Calculations on the reaction Cl2* → 2 Cl* on Si-terminated NiSi2(111) with harmonic transition-state theory on RPBE//rev-vdW-DF2 (remark: no saddle, as the path falls straight to the products; a reactant or product has no intact minimum) yield a log₁₀(k_−1/s⁻¹), reverse step, per site with θ = 1 for each reacting adsorbate, T = 300 °C of -17.4.
Calculations on the reaction SiHCl3* → SiCl3* + H* on Si-terminated tetragonal MoSi2(112) precovered with 12.1 O per nm² (1.24 nm² cell) with harmonic transition-state theory on optB88-vdW//rev-vdW-DF2 (remark: the same calculation in rev-vdW-DF2 missed its lab check on clean surfaces' barriers; the surface itself rearranges; the layer rearranges into a lower form than its reference; the layer has a lower arrangement that the search missed; may include a further rebuilding of the surface; only an estimate, as no saddle converged) yield a log₁₀(k_−1/s⁻¹), reverse step, per site with θ = 1 for each reacting adsorbate, T = 300 °C of 1.9.
Calculations on the reaction Rh(cyclo[CH2CHCHCHCHCH])(EtCp)* → Rh(EtCp)* + cyclo[CH2CHCHCHCHCH]* on Rh(211) with harmonic transition-state theory on optB88-vdW//rev-vdW-DF2 (remark: the same calculation in rev-vdW-DF2 missed its lab check on barriers) yield a log₁₀(k_−1/s⁻¹), reverse step, per site with θ = 1 for each reacting adsorbate, T = 300 °C of 6.6.
With harmonic transition-state theory on RPBE//rev-vdW-DF2, we obtain for SiHCl3(a) → SiHCl2(a) + Cl(a) on the Ru(0001) facet (remark: it probably has a faster way to split; the saddle is mainly another motion than the bond's breaking; further bonds break past the saddle) a log₁₀(k_−1/s⁻¹), reverse step, per site with θ = 1 for each reacting adsorbate, T = 300 °C of -13.7 and a log₁₀ of the surface reaction probability per collision from the gas phase at 300 °C of -13.1.
With harmonic transition-state theory on RPBE//rev-vdW-DF2, we obtain for the reaction Ir(cod)(Cp)* → Ir(Cp)* + cod* on Ir(111) (cod: 1,5-cyclooctadiene) (remark: DFT didn't follow the whole path) a log₁₀(k_−1/s⁻¹), reverse step, per site with θ = 1 for each reacting adsorbate, T = 300 °C of -16.2 and a log₁₀ of the surface reaction probability per collision from the gas phase at 300 °C of -27.1.
Calculations on the reaction Ni(acac)2* → Ni(acac)* + acac* on Ni/Si-terminated NiSi(111) (acac: acetylacetonate) with harmonic transition-state theory on optB88-vdW//rev-vdW-DF2 (remark: the same calculation in rev-vdW-DF2 missed its lab check on barriers; DFT didn't follow the whole path) yield a log₁₀(k_−1/s⁻¹), reverse step, per site with θ = 1 for each reacting adsorbate, T = 300 °C of -8.7 and a log₁₀ of the surface reaction probability per collision from the gas phase at 300 °C of 0.0.
Calculations on the surface reaction AlHF_ads → AlF_ads + H_ads on CoAl(110), Al/Co termination with harmonic transition-state theory on optB88-vdW//rev-vdW-DF2 (remark: the same calculation in rev-vdW-DF2 missed its lab check on barriers) yield a log₁₀(k_−1/s⁻¹), reverse step, per site with θ = 1 for each reacting adsorbate, T = 300 °C of 11.7.
With harmonic transition-state theory on RPBE//rev-vdW-DF2, we obtain for the reaction Al(CH3CH(CH2)CH3)(Cp)* → Al(Cp)* + CH3CH(CH2)CH3* on Al-terminated θ-CuAl2(001) (remark: the path may not begin at the reactant's pose) a log₁₀(k_−1/s⁻¹), reverse step, per site with θ = 1 for each reacting adsorbate, T = 300 °C of 5.8.